Calculated properties

crystal, space group, theory, result
Nb12In3Al, "Pmmm, #47", r2SCAN, mean Bader basin volume (Nb) 18.1 Å³; mean Bader basin volume (In) 20.8 Å³; mean Bader basin volume (Al) 14.7 Å³
BaRu2Ge2, "I4/mmm, #139", r2SCAN, mean Bader basin volume (Ba) 25.7 Å³; mean Bader basin volume (Ru) 20.2 Å³; mean Bader basin volume (Ge) 20.2 Å³
Pt2GaGe, "Pmmn, #59", r2SCAN, mean Bader basin volume (Pt) 20.6 Å³; mean Bader basin volume (Ga) 12.9 Å³; mean Bader basin volume (Ge) 13.8 Å³
Sc4CoGa3, "P4/mmm, #123", r2SCAN, mean Bader basin volume (Sc) 11.8 Å³; mean Bader basin volume (Co) 21.5 Å³; mean Bader basin volume (Ga) 25.0 Å³
La12RhIr6, "R-3, #148", r2SCAN, mean Bader basin volume (La) 26.6 Å³; mean Bader basin volume (Rh) 33.8 Å³; mean Bader basin volume (Ir) 37.9 Å³
Ca2Cu5Al12, "R-3m, #166", r2SCAN, mean Bader basin volume (Ca) 13.9 Å³; mean Bader basin volume (Cu) 18.1 Å³; mean Bader basin volume (Al) 15.8 Å³
Tl2SbCl3F2, "P-1, #2", r2SCAN+rVV10, mean Bader basin volume (Tl) 29.4 Å³; mean Bader basin volume (Sb) 17.9 Å³; mean Bader basin volume (Cl) 29.4 Å³; mean Bader basin volume (F) 15.4 Å³
C12H17BrO2, "P-1, #2", r2SCAN+rVV10, mean Bader basin volume (C) 7.8 Å³; mean Bader basin volume (H) 6.4 Å³; mean Bader basin volume (O) 17.8 Å³; mean Bader basin volume (Br) 36.1 Å³
La6TcI10, "P-1, #2", r2SCAN+rVV10, mean Bader basin volume (La) 24.9 Å³; mean Bader basin volume (Tc) 36.5 Å³; mean Bader basin volume (I) 51.3 Å³
InTiSbO6, P-31c, r2SCAN, mean Bader basin volume (In) 11.9 Å³; mean Bader basin volume (Ti) 6.8 Å³; mean Bader basin volume (Sb) 8.8 Å³; mean Bader basin volume (O) 12.9 Å³
Y5Ag4Ga, "P4/mmm, #123", r2SCAN, mean Bader basin volume (Y) 17.2 Å³; mean Bader basin volume (Ag) 30.2 Å³; mean Bader basin volume (Ga) 29.3 Å³
La2IrCu, Amm2, r2SCAN, mean Bader basin volume (La) 23.4 Å³; mean Bader basin volume (Ir) 29.2 Å³; mean Bader basin volume (Cu) 21.5 Å³
Ce2Ir5B4, "Fmmm, #69", r2SCAN, mean Bader basin volume (Ce) 18.3 Å³; mean Bader basin volume (Ir) 17.6 Å³; mean Bader basin volume (B) 7.7 Å³
Bi2TaO5F, "Pca21, #29", r2SCAN, mean Bader basin volume (Bi) 18.1 Å³; mean Bader basin volume (Ta) 9.1 Å³; mean Bader basin volume (O) 13.1 Å³; mean Bader basin volume (F) 11.6 Å³
ZnSnP2O7, "P-1, #2", r2SCAN, mean Bader basin volume (Zn) 10.6 Å³; mean Bader basin volume (Sn) 19.4 Å³; mean Bader basin volume (P) 2.8 Å³; mean Bader basin volume (O) 14.5 Å³
Rh2FeIn, "P4/mmm, #123", r2SCAN, mean Bader basin volume (Rh) 17.3 Å³; mean Bader basin volume (Fe) 11.2 Å³; mean Bader basin volume (In) 13.8 Å³